Computed values

Formula	Symmetry	System	Theory	Remark	Result
a bilayer of H-WSeTe (Se-W-Te from the bottom) on H-WSeTe (Te-W-Se from the bottom) with its upper layer shifted 7/12 of the cell's long diagonal from AbA AcA stacking	-	sites lettered from the bottom, anions in capitals, AbA BaB is at 1/3	r²SCAN+rVV10	not checked against measurements	stacking energy relative to AbA BaB 20.55 meV per unit cell; distance from the top atomic plane of the lower layer to the bottom atomic plane of the upper layer 3.303 Å
*CH$_{2}$CH → *C$_{2}$H$_{2}$ + *H on Ni$_{2}$Al$_{3}$(10-11) (Al-terminated)	-	-	harmonic transition-state theory on r²SCAN+rVV10//rev-vdW-DF2	the same calculation in rev-vdW-DF2 missed its lab check on barriers	log10 of the forward rate constant in s⁻¹ at 200 °C 6.6; log10 of the forward rate constant in s⁻¹ at 300 °C 7.8; log10 of the forward rate constant in s⁻¹ at 400 °C 8.6; base-10 logarithm of the per-site reverse rate constant in s⁻¹ at 300 °C and unit coverages 4.3
Al-doped ferroelectric ZrO$_{2}$ (Pca21, 12.5% cation substitution, 3.12% of O sites vacant for charge compensation) with dopants filling adjacent (001) cation planes one after another	-	σ = 0, Zr$_{28}$Al$_{4}$O$_{62}$ simulation cell, monodomain, direction 1 = longest axis, direction 3 = +P defined from the fluorite structure	LDA	not checked against measurements	stiffness coefficient C11 320 GPa; stiffness coefficient C22 379 GPa; stiffness coefficient C33 384 GPa; stiffness coefficient C23 133 GPa; stiffness coefficient C13 107 GPa; stiffness coefficient C12 136 GPa
CaF2	Fm-3m	La on Ca's site next to interstitial H, in its lowest form at each charge	HSE06	not checked against measurements	relaxation volume of the defect with charge 0 12.9 Å3; biaxial strain coefficient of the defect formation energy ((001) plane, tensile positive), lowest value over all orientations, charge state 0 -115 meV/%; largest (most positive or least negative) strain derivative of the formation energy among defect orientations, (001) biaxial tension, q = 0 -91 meV/%; lowest slope of formation energy vs. tensile strain among defect orientations, uniaxial stress along [110], charge 0 -30 meV/%; strain derivative of the defect formation energy for uniaxial stress along [110] (tensile strain positive), charge state 0, maximum over defect orientations -24 meV/%
amorphous 5:1:6 indium-gallium-zinc oxide	-	O atom (bonded to 3 In and 1 Zn; 3.58 Å from the defect) at interstitial H (charge -1; as a hydroxyl; nearest metals Zn at 2.4 Å, In at 2.4 Å, Zn at 2.4 Å, In at 2.5 Å and Zn at 2.9 Å)	HSE06 on r²SCAN geometries	such values missed their lab check; a learned potential made the glass; the structure isn't a minimum in HSE06; it may ionize in a larger cell; metals trap two of the electrons, and in HSE06 such forms are almost never as stable as charge +1	C_Q(¹⁷O) 1.91 MHz
amorphous ternary oxide containing indium and gallium in a mole ratio of 1 to 1	-	In atom (neighbours O at 2.12, 2.15, 2.19, 2.20 and 2.39 Å; H at 1.80 Å; nearest metal In at 3.27 Å; 1.8 Å from the defect) at interstitial H (charge -1; as H on metal; nearest metals In at 1.8 Å, In at 2.1 Å, In at 3.1 Å, Ga at 3.3 Å and Ga at 3.3 Å)	LAK on r²SCAN geometries	such values missed their lab check, which had only other elements; a learned potential made the glass; usually not the lowest form at this charge; includes a lasting rearrangement of the glass	QCC C_Q for In-115 271 MHz; EFG asymmetry parameter η 0.75
Si2H6 adsorbed on Si-terminated IrSi(011) (axes b < a < c) precovered with 4.4 PF3 per nm²	-	supercell area of 1.57 nm²	r²SCAN+rVV10//rev-vdW-DF2	the same calculation in rev-vdW-DF2 missed its lab check on clean surfaces	E$_{ad}$ (negative = bound) -0.36 eV
amorphous Ga2O3	-	Ga atom (bonded to 4 O; 2.70 Å from the defect) at interstitial H (charge -1; as a hydroxyl; nearest metals Ga at 2.5 Å, Ga at 2.5 Å, Ga at 2.7 Å, Ga at 3.2 Å and Ga at 3.2 Å)	LAK on r²SCAN geometries	such values missed their lab check; a learned potential made the glass; metals trap two of the electrons	⁷¹Ga quadrupole coupling C_Q (eQV_zz/h) 19.0 MHz
V_Al near the Si$_{3}$N$_{4}$/Al$_{0.25}$Ga$_{0.75}$N interface on the polar faces of Al$_{0.25}$Ga$_{0.75}$N	-	5.8 Å into the Al$_{0.25}$Ga$_{0.75}$N from interface 1, the metal face, (0001), of Al$_{0.25}$Ga$_{0.75}$N against Si$_{3}$N$_{4}$, site bonded to 4 N	HISS	one site in one model; the defect moves or rebonds away from this site; the same calculation in HSE06 missed its lab check	effective electron correlation energy, U_eff, of the defect in charge state +3 1.18 eV
amorphous ternary oxide containing indium and zinc in a mole ratio of 2 to 1	-	In atom (bonded to 6 O; 3.72 Å from the defect) at interstitial H (charge -1; as H on metal; nearest metals In at 1.9 Å, In at 2.0 Å, Zn at 2.9 Å, In at 3.1 Å and In at 3.1 Å)	LAK on r²SCAN geometries	such values missed their lab check, which had only other elements; a learned potential made the glass; usually not the lowest form at this charge; the sign means little, as η is near 1	QCC C_Q for In-115 198 MHz
(101)-oriented alpha-cristobalite SiO$_{2}$ with a silanol number of 4.9 OH/nm2 (all single silanols)	-	reaction O-GeI3* + H → O-GeI2* + HI (ligand's removal by a hydrogen atom; following O-H* + GeI4 → O-GeI3* + HI; the grafted Ge is bonded to one O of the surface), cell area 1.63 nm²	HSE06-D3(BJ)//r²SCAN+rVV10 with a CCSD(T) cluster correction	not checked against measurements	reaction energy from separated reactants to separated products -0.50 eV; reaction energy ΔE$_{r}$ before product desorption, referenced to the separated reactants -0.91 eV; E$_{des}$ of the gas-phase product 0.41 eV
amorphous SiOₓ with x = 1.5 (modelled as Si44O66)	-	one N2 molecule, at one cell's bottleneck, in a ring of 7 Si and 7 O atoms, centred 2.27 Å from the nearest atom of the undisturbed glass, closest contact N to O 2.54 Å	transition-state theory on r²SCAN+rVV10	not checked against measurements; the glass is a bond-switching model; the top is approximate, as no saddle converged; uncertain by an order of magnitude or more; a real film may be far more permeable	base-10 logarithm of the gas permeability of that cell in mol/(m·s·Pa) at 25 °C in the dilute limit -31.9; base-10 logarithm of the gas permeability of that cell in mol/(m·s·Pa) at 200 °C in the dilute limit -25.7; base-10 logarithm of the gas permeability of that cell in mol/(m·s·Pa) at 400 °C in the dilute limit -22.5; base-10 logarithm of the gas permeability of that cell in mol/(m·s·Pa) at 900 °C in the dilute limit -19.2